Computed values

Crystal & Symmetry & Method & Remark & Result \\
\hline
CuPdSn6 & R-3 & r²SCAN & - & cell volume per atom 23.9 Å3/atom \\
Cd3 Mg3 S1 Se5 & No. 8 & B3LYP & - & calculated minimum vertical band gap 2.783 eV \\
Ag2 Br6 Ti1 & No. 148 & SCAN+rVV10 & doubtful: it includes the strain energy of another functional's geometry & formation energy from the elements -1.07 eV atom⁻¹ \\
At3 Bi1 & No. 148 & PET-MAD-S 1.6+D3(BJ) (machine-learned potential) & without LO-TO splitting & highest Γ-point phonon frequency 103 cm⁻¹ \\